[r2SCAN+rVV10] Ti adatom on free-standing single-layer 1H-MoS₂ under 2% biaxial tensile strain, with one S vacancy in the top face and one in the bottom face as close as possible, saddle-point geometry for through-sheet diffusion: atom–sheet distance, measured from the sheet's mid-plane = 0.50 Å, net Bader charge of Ti = 0.89 e, site-projected moment of Ti (Hirshfeld scheme) = 0.24 μB, total magnetic moment = 0 μB, nearest-neighbor Ti–Mo distance = 2.18 Å, nearest-neighbor Ti–S distance = 2.52 Å